Simulation summary

Calculations on monoclinic Ag₂MgZr₂F₁₄ (C2/m) with r²SCAN yield an electron density of states mass of 6.6 m_e, an effective density of conduction states at 300 K of 4.3e+20 per cm³, a distance to the next conduction band of its spin of 0.06 eV, a hole mass of 4.9 m_e, a hole density of states mass of 7.5 m_e and an effective density of valence states at 300 K of 5.2e+20 per cm³.
Calculations on monoclinic C₄H₆B₁₂Cs₂I₁₂N₂ (C2/m) with r²SCAN+rVV10 yield an electron density of states mass of 0.60 m_e, an effective density of conduction states at 300 K of 1.2e+19 per cm³, a distance to the next conduction band of 1.95 eV, a hole mass of 3.3 m_e, a hole density of states mass of 3.3 m_e and an effective density of valence states at 300 K of 1.5e+20 per cm³.
With r²SCAN+rVV10, we obtain for Ag2In2TeS3 (C2) an electron density of states mass of 0.12 m_e, an effective density of conduction states at 300 K of 1e+18 per cm³, a distance to the next conduction band of 1.96 eV, a hole mass of 0.68 m_e, a hole density of states mass of 0.77 m_e and an effective density of valence states at 300 K of 1.7e+19 per cm³.
Calculations on rhombohedral TlSrSeBr (R3m) with r²SCAN+rVV10 yield an electron density of states mass of 0.40 m_e, an effective density of conduction states at 300 K of 6.3e+18 per cm³, a distance to the next conduction band of 1.97 eV, a hole mass of 0.85 m_e, a hole density of states mass of 0.94 m_e and an effective density of valence states at 300 K of 2.3e+19 per cm³.
Calculations on monoclinic Rb₃USn₂S₆ (C2/m) with r²SCAN+rVV10 yield an electron density of states mass of 12 m_e, an effective density of conduction states at 300 K of 1.1e+21 per cm³, a distance to the next conduction band of its spin of 0.00 eV, a hole mass of 0.98 m_e, a hole density of states mass of 2.4 m_e and an effective density of valence states at 300 K of 9.1e+19 per cm³.
Calculations on Na2UGeTe4 (P2/m) with r²SCAN+rVV10 yield an electron density of states mass of 4.0 m_e, an effective density of conduction states at 300 K of 2e+20 per cm³, a distance to the next conduction band of its spin of 0.21 eV, a distance to the conduction bottom of the other spin of 0.95 eV, a hole mass of 0.96 m_e and a hole density of states mass of 2.4 m_e.
With r²SCAN+rVV10, we obtain for trigonal Cs₃SnGe₂Cl₉ (P3̄m1) an electron density of states mass of 0.86 m_e, an effective density of conduction states at 300 K of 2e+19 per cm³, a distance to the next conduction band of 0.00 eV, a hole mass of 0.090 m_e, a hole density of states mass of 0.083 m_e and an effective density of valence states at 300 K of 6e+17 per cm³.
Calculations on trigonal Cs₃KZn₂H₈ (P3̄m1) with r²SCAN yield an electron density of states mass of 0.84 m_e, an effective density of conduction states at 300 K of 1.9e+19 per cm³, a distance to the next conduction band of 0.38 eV, a hole mass of 1.5 m_e, a hole density of states mass of 1.9 m_e and an effective density of valence states at 300 K of 6.7e+19 per cm³.